Computed values

amorphous In-Ga-O with In:Ga = 1:5, O atom (neighbours Ga at 1.89 Å (which has 4 O), Ga at 1.90 Å (4 O), Ga at 2.02 Å (4 O); 1.98 Å from the defect) at an O vacancy (charge 0; the missing O was bonded to 3 Ga; nearest metals Ga at 1.5 Å, Ga at 1.7 Å, Ga at 1.9 Å, Ga at 3.6 Å and Ga at 3.6 Å), 1 eV broadening, energy scale calibrated to ZnO's measured peak / r²SCAN with a full core hole (remark: such values missed their lab check; a learned potential made the glass) / E_onset (O K-edge, σ = 0.25 Mb): 531.72 eV / centroid energy of the O K-edge absorption spectrum between 528 and 548 eV: 538.86 eV / O K-edge XAS peak position (1st of 4 peaks): 533.4 eV / O K-edge absorption peak energy (2nd of 4 peaks): 538.0 eV / O K-edge absorption peak energy (3rd of 4 peaks): 540.3 eV / energy position of peak 4 of 4 in the O K-edge X-ray absorption near-edge structure: 541.8 eV
InGaZnO4 (amorphous, low density, 5.53 g/cm³), O atom (neighbours In at 2.10 Å (which has 5 O), In at 2.17 Å (5 O), In at 2.26 Å (6 O), In at 2.35 Å (6 O); 2.31 Å from the defect) at an O vacancy (charge +2; the missing O was bonded to 2 In and 2 Ga; nearest metals In at 2.3 Å, Ga at 2.5 Å, In at 2.6 Å, Ga at 3.0 Å and Ga at 3.3 Å), 1 eV broadening, energy scale calibrated to ZnO's measured peak / r²SCAN with a full core hole (remark: such values missed their lab check; a learned potential made the glass) / E_onset (O K-edge, σ = 0.25 Mb): 531.73 eV / centroid energy of the O K-edge absorption spectrum between 528 and 548 eV: 537.81 eV / O K-edge XAS peak position (1st of 2 peaks): 533.1 eV / O K-edge absorption peak energy (2nd of 2 peaks): 538.2 eV
amorphous 1:2:1 indium-gallium-zinc oxide, O atom (neighbours Ga at 1.80 Å (which has 4 O), Ga at 1.83 Å (4 O), Zn at 1.94 Å (4 O)), defect-free, quenched sample 5, 1 eV broadening, energy scale calibrated to ZnO's measured peak / r²SCAN with half a core hole (remark: such values missed their lab check; a learned potential made the glass) / E_onset (O K-edge, σ = 0.25 Mb): 532.69 eV / centroid energy of the O K-edge absorption spectrum between 528 and 548 eV: 539.48 eV / O K-edge XAS peak position (1st of 3 peaks): 536.4 eV / O K-edge absorption peak energy (2nd of 3 peaks): 538.3 eV / O K-edge absorption peak energy (3rd of 3 peaks): 541.2 eV
amorphous In-Ga-Zn oxide (In:Ga:Zn = 2:1:3), O atom (neighbours Zn at 1.94 Å (which has 3 O), Zn at 1.97 Å (3 O), Zn at 2.01 Å (4 O), Zn at 2.06 Å (4 O); 3.24 Å from the defect) at an O vacancy (charge 0; the missing O was bonded to 2 In and 2 Zn; nearest metals In at 1.3 Å, Zn at 2.1 Å, In at 2.4 Å, Zn at 3.1 Å and Zn at 3.1 Å), 1 eV broadening, energy scale calibrated to ZnO's measured peak / r²SCAN with a full core hole (remark: such values missed their lab check; a learned potential made the glass) / E_onset (O K-edge, σ = 0.25 Mb): 531.97 eV / centroid energy of the O K-edge absorption spectrum between 528 and 548 eV: 538.36 eV / O K-edge XAS peak position (1st of 4 peaks): 533.3 eV / O K-edge absorption peak energy (2nd of 4 peaks): 535.3 eV / O K-edge absorption peak energy (3rd of 4 peaks): 537.1 eV / energy position of peak 4 of 4 in the O K-edge X-ray absorption near-edge structure: 541.9 eV
amorphous In-Ga-O with In:Ga = 1:1, O atom (neighbours Ga at 1.87 Å (which has 4 O), Ga at 2.00 Å (5 O), In at 2.11 Å (4 O), In at 2.56 Å (5 O)), defect-free, quenched sample 5, 1 eV broadening, energy scale calibrated to ZnO's measured peak / LAK with a full core hole on r²SCAN geometries (remark: such values missed their lab check; a learned potential made the glass) / E_onset (O K-edge, σ = 0.25 Mb): 531.59 eV / centroid energy of the O K-edge absorption spectrum between 528 and 548 eV: 538.59 eV / O K-edge XAS peak position (1st of 2 peaks): 534.3 eV / O K-edge absorption peak energy (2nd of 2 peaks): 539.0 eV
amorphous In-Zn oxide (In:Zn = 2:1), O atom (neighbours In at 2.17 Å (which has 5 O), In at 2.18 Å (4 O), In at 2.26 Å (6 O), In at 2.30 Å (6 O); 3.77 Å from the defect) at an O vacancy (charge 0; the missing O was bonded to 2 In and 1 Zn; nearest metals In at 1.5 Å, In at 1.9 Å, Zn at 2.1 Å, Zn at 3.6 Å and In at 3.6 Å), 1 eV broadening, energy scale calibrated to ZnO's measured peak / r²SCAN with half a core hole (remark: such values missed their lab check; a learned potential made the glass; includes a lasting rearrangement of the glass) / E_onset (O K-edge, σ = 0.25 Mb): 531.21 eV / centroid energy of the O K-edge absorption spectrum between 528 and 548 eV: 537.96 eV / O K-edge XAS peak position (1st of 2 peaks): 533.3 eV / O K-edge absorption peak energy (2nd of 2 peaks): 538.7 eV
amorphous Ga-Zn-O with Ga:Zn = 5:1, O atom (neighbours Ga at 1.83 Å (which has 4 O), Ga at 1.84 Å (4 O), Zn at 2.02 Å (5 O)), defect-free, quenched sample 7, 1 eV broadening, energy scale calibrated to ZnO's measured peak / LAK with a full core hole on r²SCAN geometries (remark: such values missed their lab check; a learned potential made the glass) / E_onset (O K-edge, σ = 0.25 Mb): 532.67 eV / centroid energy of the O K-edge absorption spectrum between 528 and 548 eV: 538.78 eV / O K-edge XAS peak position (1st of 3 peaks): 534.8 eV / O K-edge absorption peak energy (2nd of 3 peaks): 542.1 eV / O K-edge absorption peak energy (3rd of 3 peaks): 545.2 eV